First-principles data

Calculations on the band of the bend of OH bonded to two Hf (the lower in wavenumber of 2 such; 2 modes per cell) at the reacting site after the step O-H* + MoOCl4 → O-MoOCl3* + HCl on hydroxylated m-HfO2(-111) with 2.3 terminal and 2.3 bridging OH groups per nm² (1.3 nm² cell) with r2SCAN+rVV10 (remark: such values missed their lab check in r2SCAN+rVV10; other bonds also changed, which the equation doesn't show; the product may have lower forms; less sure, as it couples to atoms that were held) yield a mean harmonic wavenumber weighted by IR intensity of 683 1/cm and a harmonic wavenumber after deuteration (H → D) of 527 1/cm.

Calculations on the band of the Si-Ge stretch of GeH2 bonded to C and Si (mixed with the motion of the slab's own bonds; rock of GeH2 bonded to C and Si; one mode per cell) at the reacting site after the step GeH3CH3(g) → GeH2CH3* + H* (at the two atoms of one dimer (bare Si and bare Si)) on Si(001)-2×1 surface without adsorbates (2.4 nm² cell) with rev-vdW-DF2 (remark: the product may have lower forms; less sure, as it couples to atoms that were held) yield a harmonic wavenumber of 389 1/cm.

Calculations on the band of the bend of OH bonded to two Al and Ru (the higher in wavenumber of 2 such; one mode per cell) at the reacting site after the step Ru(chd)(CO)3 → Ru(chd)(CO)2* + CO (chd = 1,3-cyclohexadiene) on hydroxylated α-Al2O3(0001), with 15.3 bridging OH per nm² (1.4 nm² cell) with DFT (PBEsol) (remark: such values missed their lab check in r2SCAN+rVV10; the product may have lower forms) yield a harmonic wavenumber of 1104 1/cm.

Calculations on the band of the wag of CH2 bonded to C and N (mixed with the umbrella of CH3 bonded to C; 2 modes per cell) at the reacting site before the step N-Hf(NH2)(NEtMe)2* + NH3 → N-Hf(NH2)2(NEtMe)* + HNEtMe (earlier: Hf(NEtMe)4 binds at N-H and loses NEtMe as HNEtMe, then NH3 replaces the grafted group's NEtMe with NH2, releasing HNEtMe) on (0001)-oriented β-Si3N4 with 6.0 NH2 and 6.0 NH surface species per nm² (1.5 nm² cell) with rev-vdW-DF2 (remark: such values missed their lab check in r2SCAN+rVV10) yield a mean harmonic wavenumber weighted by IR intensity of 1348 1/cm.

With rev-vdW-DF2, we obtain for the band of the Ga-O stretch of O bonded to Ga and Si (mixed with the antisymmetric Si-O stretch of O bonded to Ga and Si; the higher in wavenumber of 2 such; one mode per cell) at the reacting site after the step O-H* + O-SiMe2(NMe2)* → (O)2SiMe2* + HNMe2 (earlier: SiMe2(NMe2)2 binds at O-H and loses NMe2 as HNMe2) on amorphous InGaZnO4 with 6.9 OH per nm² (1.2 nm² cell) (remark: such values missed their lab check in r2SCAN+rVV10; one small patch, and a learned potential made the glass; the product may have lower forms) a harmonic wavenumber of 548 1/cm.

Calculations on the band of the skeletal bend at C bonded to O and Ru (mixed with the symmetric Ru-C stretch of C bonded to O and Ru; skeletal bend at Ru bonded to six C and O; the 2nd highest in wavenumber of 3 such; one mode per cell) at the reacting site after the step Ru(chd)(CO)3 → Ru(chd)(CO)2* + CO (chd = 1,3-cyclohexadiene) on (101) surface of α-cristobalite SiO2 with 4.9 Q³ silanols/nm² (1.6 nm² cell) with rev-vdW-DF2 (remark: such values missed their lab check in r2SCAN+rVV10; the product may have lower forms) yield a harmonic wavenumber of 474 1/cm.

Calculations on the band of the rock of CH3 bonded to Si (mixed with the rock of CH3 bonded to Mo and Si; the lower in wavenumber of 2 such; one mode per cell) at the reacting site before the step F* + SiMe3* → SiMe3F (earlier: SiMe3F dissociates at its bond to F) on clean Mo(110) (1.1 nm² cell) with rev-vdW-DF2 (remark: such values missed their lab check in r2SCAN+rVV10) yield a harmonic wavenumber of 707 1/cm.

Calculations on the band of the symmetric Ir-C stretch of C bonded to three Ir and O (mixed with the skeletal bend at Ir bonded to C and 9 Ir; skeletal bend at Ir bonded to C, Co and 9 Ir; one mode per cell) at the reacting site after the step CoCp(CO)2 → Co(C5H5)(CO)* + CO* on clean Ir(111) (1.0 nm² cell) with DFT (PBEsol) (remark: such values missed their lab check in r2SCAN+rVV10; the product may have lower forms) yield a harmonic wavenumber of 403 1/cm.

With PBEsol at r2SCAN's lattice, we obtain for the C-Sn pair (C_i–Sn_C) in diamond (carbon) (charge -1, Cs symmetry, local vibrational mode: the 3rd highest of 5 found about its light atoms, mostly of atoms other than the defect's C) (remark: the defect has a further local mode, which wasn't calculated) a harmonic wavenumber of 1491 1/cm.

Calculations on the Zn-N pair (ZnIn–NO) in bixbyite indium(III) oxide (charge -1, C1 symmetry, local vibrational mode: the only one, mainly a stretch of In-N) with r2SCAN meta-GGA (remark: its lab check passed, but had no case like this) yield a harmonic wavenumber of 680 1/cm and a harmonic frequency ω with nitrogen-15 substituted for the defect's nitrogen-14 atom of 661 1/cm.

Calculations on the band of the C-O stretch of CO bonded to three Rh (one mode per cell) at the reacting site after the step Ni(CO)4 → Ni(CO)3* + CO* on clean Rh(111) (1.0 nm² cell) with DFT (PBEsol) (remark: such values missed their lab check in r2SCAN+rVV10; the product may have lower forms) yield a harmonic wavenumber of 1740 1/cm.

Calculations on the band of the Al-O stretch of OH bonded to Al (mixed with the motion of the slab's own bonds; the lower in wavenumber of 2 such; 8 modes per cell) on (3 OH + H2O)/AlN(0001) with one adsorbate atop every surface Al (1.0 nm² cell) with rev-vdW-DF2 (remark: the slab has an unscreened polarization field) yield a mean harmonic wavenumber weighted by IR intensity of 681 1/cm.

With r2SCAN+rVV10, we obtain for the band of the bend of SH bonded to Ge (the lower in wavenumber of 2 such; one mode per cell) at the reacting site before the step S-H* + HfCl4 → S-HfCl3* + HCl on Ge(100)-(2×1), with one SH and one H on each dimer, and every SH on the same side of the row (1.3 nm² cell) a harmonic wavenumber of 698 1/cm and a harmonic wavenumber after deuteration (H → D) of 508 1/cm.

Calculations on the band of the antisymmetric C-H stretch of CH3 bonded to N (3 modes per cell) at the reacting site after the step SiMe3(NMe2) → SiMe3* + NMe2* on W(110), with half a layer of O in threefold hollows (2×1) (1.1 nm² cell) with rev-vdW-DF2 (remark: such values missed their lab check in r2SCAN+rVV10; the product may have lower forms) yield a mean harmonic wavenumber weighted by IR intensity of 2990 1/cm.

With rev-vdW-DF2, we obtain for the band of the wag of NH2 bonded to Ga (4 modes per cell) at the reacting site before the step N-H* + HfCl4 → N-HfCl3* + HCl on NH2/H-terminated GaN(10-10) (one NH2 on each surface Ga, one H on each surface N) (1.0 nm² cell) a mean harmonic wavenumber weighted by IR intensity of 704 1/cm.

Calculations on the band of the bend of SH bonded to Hf and Zn (the highest in wavenumber of 4 such; one mode per cell) at the reacting site after the step S-H* + HfCl4 → S-HfCl3* + HCl on H2S/zb-ZnS(110) (one molecule per top-layer Zn, 1/3 dissociated into SH and H) (1.2 nm² cell) with DFT (PBEsol) (remark: the product may have lower forms) yield a harmonic wavenumber of 614 1/cm.